Simulation summary

(11-20)-oriented rhombohedral cesium actinium telluride CsAcTe2 surface (No. 166), film thickness 9.7 Å
functional: r²SCAN+D4+SOC
remark: doubtful: it includes the strain energy of another functional's geometry
surface formation energy: 0.49 J/m2

V2Mo2Al3 (R-3m), (0001) surface, 6.1 Å film
functional: r²SCAN
surface formation energy: 2.25 J/m2

rhombohedral Ti7Sn4 intermetallic (No. 166), (10-11)-oriented surface, film thickness 14.3 Å
functional: HSE
remark: doubtful: it includes the strain energy of another functional's geometry
surface formation energy: 1.77 J/m2

(10-10)-oriented trigonal sodium thallium chromium chloride NaTl2CrCl6 surface (No. 164), film thickness 11.9 Å
functional: PET-OMat-S (machine-learned potential)
surface formation energy: 0.05 J/m2

monoclinic Ta5Pt intermetallic (No. 12), (100)-oriented surface, film thickness 14.4 Å
functional: r²SCAN+SOC
remark: doubtful: it includes the strain energy of another functional's geometry
surface formation energy: 3.64 J/m2

LuPb2 (I4/mmm), (100) surface, 11.5 Å film
functional: r²SCAN
surface formation energy: 0.73 J/m2

orthorhombic Fe2Ni intermetallic (No. 63), (001)-oriented surface, film thickness 5.1 Å
functional: PET-OMat-S (machine-learned potential)
surface formation energy: 2.41 J/m2

cubic ScZrNi2 intermetallic (No. 225), (110)-oriented surface, film thickness 4.5 Å
functional: SevenNet-l3i5 (machine-learned potential)
surface formation energy: 1.01 J/m2